| Formula | Space group | System | Theory | Calculated band gap [eV] |
|---|---|---|---|---|
| Rh4PtAl5 | P4/mmm | - | HSE06 | 0.00 |
| BaAgAl | P4/nmm | - | HSEsol | 0.00 |
| WAg5 | No. 155 | - | PBEsol+SOC | 0.00 |
| Tl2MnSnS4 | No. 121 | - | CAM-B3LYP | 4.06 |
| LiTlCl2 | Cmcm | - | HSE06 | 4.22 |
| Sr2RuInO6 | No. 225 | lattice fixed to that of Sr2RuAlO6 | HSE06 | 2.26 |
| Si4C3Ge | No. 215 | +1% equibiaxial strain in (001) | r²SCAN | 0.00 |
| VW | No. 11 | - | HSE06 | 0.00 |
| VIrCo | No. 194 | -0.75% equibiaxial strain in (0001) | LDA | 0.00 |
| MgAl2TiO6 | No. 146 | - | HSE06 | 5.31 |
| Zr2TiVN4 | No. 156 | - | PBEsol+DMFT | 0.00 |
| In3Al2P4Sb | No. 44 | -1.6% uniaxial strain parallel to [100] | DD-r²SCANH | 1.27 |
| Ba2LaNbO6 | No. 87 | -1.6% uniaxial strain parallel to [100] | LDA | 3.08 |
| BaSiSe3 | No. 12 | - | AM05 | 2.32 |
| CsNaAuBi | No. 40 | - | GW (G₀W₀@r²SCAN) | 1.00 |
| InAl3Sb4 | No. 8 | - | PBE0+SOC | 1.93 |
| Li2Al2SSe3 | No. 5 | - | HSE06 | 4.06 |
| PtVTe3S | P3m1 | - | HSE06+D3(BJ) | 0.00 |
| Mg5CdZn2O8 | No. 123 | at 5 GPa | HSE06 | 2.58 |
| Pb3S2Se | No. 139 | at 1 GPa | HSE06 | 0.74 |
| TaV5W2 | No. 139 | - | HISS | 0.00 |
| Ga5AlP4As2 | No. 156 | -1% uniaxial strain parallel to [11-20] | HSE06 | 1.00 |
| Ga5P2As2Sb | R3m | +1% biaxial strain in the (10-10) plane | r²SCAN+D4 | 0.00 |
| BaNiF6 (barium hexafluoronickelate(IV)) | No. 166 | -1% uniaxial strain parallel to [1-100] | HSE06 | 3.88 |